[AM05] rock-salt ScS (Fm-3m), Ta substituting for Sc, 1 in 16 (remark: doubtful: it includes the strain energy of another functional's geometry): ΔE_sub = 3.4 eV
[LDA] 2H-WS2 (P63/mmc), Pb substituting for W, 1 in 8 (remark: doubtful: it includes the strain energy of another functional's geometry): ΔE_sub = 7.1 eV
[optB88-vdW] 4Hc-tantalum diselenide, Na_{Ta} (site 1 of 2), on 1 of 12 sublattice sites (remark: doubtful: it includes the strain energy of another functional's geometry): ΔE_sub = 1.8 eV
[r2SCAN+rVV10] TaVO5 (Pnma), Re substituting for Ta, 1 in 4: ΔE_sub = 5.6 eV
[PET-OMat-S (machine-learned potential)] CaH2PbO2Br2 (Cm), Te substituting for Br (site 2 of 2), 1 in 8: ΔE_sub = 2.5 eV
[PET-MAD-S 1.6+D3(BJ) (machine-learned potential)] ordered BeHg0.5Zn1.5Te3 (Cm, monoclinic), Cl_{Te} (site 6 of 6), on 1 of 18 sublattice sites: ΔE_sub = -0.2 eV
[PET-OMAD-S (machine-learned potential)] La3AuGa3Ge2 (lanthanum gold gallium germanide) (P31m, trigonal), Cd_{Au}, on 1 of 6 sublattice sites: ΔE_sub = 1.1 eV
[PBEsol] Zr-Mo-In compound Zr4MoIn3 (P4/mmm, tetragonal), Ta_{Zr} (13-fold site), on 1 of 16 sublattice sites: ΔE_sub = 0.4 eV
[MACE-MPA-0 (machine-learned potential)] Mn-Fe-Co-Ni compound MnFeCo2Ni4 (P4/mmm, tetragonal), Ru_{Co} (next to 4 Mn and 8 Ni), on 1 of 8 sublattice sites: ΔE_sub = 0.3 eV
[PET-OMat-S (machine-learned potential)] Al3B2As5 (I-4m2, tetragonal), Ga_{B}, on 1 of 10 sublattice sites: ΔE_sub = -1.4 eV
[HSE06] Mg2Ge (P4/nmm), Al substituting for Mg (12-fold site), 1 in 16: ΔE_sub = 0.2 eV
[PBEsol] hexalithium uranate (Li6UO6) (R-3m, rhombohedral), Cl_{O}, on 1 of 24 sublattice sites: ΔE_sub = 2.4 eV
[r2SCAN] NiTe (R3m), S substituting for Te, 1 in 15: ΔE_sub = -0.1 eV
[HSE06] ordered ZnS0.25Se0.5Te0.25 (Amm2, orthorhombic), Hg_{Zn} (next to 2 Se and 2 Te), on 1 of 16 sublattice sites (remark: doubtful: it includes the strain energy of another functional's geometry): ΔE_sub = 1.3 eV
[HSE06] CuBaSbSe3 (P-1, triclinic), Cd_{Sb}, on 1 of 6 sublattice sites (remark: doubtful: it includes the strain energy of another functional's geometry): ΔE_sub = -0.6 eV
[rVV10] 1T-PtSe2 (P-3m1), Li substituting for Pt, 1 in 9: ΔE_sub = 0.0 eV